Computed values

At the HSE06 level, hexagonal ZrPdSi (space group P-6m2) shows a DOS near E<sub>F</sub> (about ±0.4 eV) of 0.353 states/eV per atom, a shear modulus (VRH average) of 74.21 GPa, a VRH-averaged elastic modulus E of 193.6 GPa, a C<sub>11</sub> of 301.7 GPa, a C<sub>12</sub> of 127.0 GPa and a C<sub>13</sub> of 127.5 GPa.